With r2SCAN+rVV10, we obtain for Li₃Tl₃CdI₈ [R3̄m, no. 166] an occupied I 5p band center relative to the valence band maximum of -1.91 eV.